Computed values

Q: What does r2SCAN+rVV10 give for Zn$_3$Ca$_2$SrBa$_6$ (No. 35) (+3% isotropic strain within the (001) plane) (remark: doubtful)?
A: The energy relative to the unstrained cell is 7.363 meV/atom.

Q: What does r2SCAN give for KIF$_2$ (No. 194) (+1.5% isotropic strain within the (10-10) plane)?
A: The energy relative to the unstrained cell is 1.037 meV/atom and the mean in-plane stress, positive in tension is 0.421 GPa.

Task: estimate the PET-OMAD-S (machine-learned potential) result for Sc$_2$Ag$_2$S$_3$Se (No. 5) (-2% isotropic strain within the (001) plane).
Answer: energy relative to the unstrained cell 2.571 meV/atom and mean in-plane stress, positive in tension -0.818 GPa

Task: estimate the PET-OMat-S (machine-learned potential) result for Sn$_2$Ge$_5$Si (No. 156) (uniaxial strain ∥ [0001]: -3%).
Answer: energy relative to the unstrained cell 8.434 meV/atom and uniaxial stress, positive in tension -3.416 GPa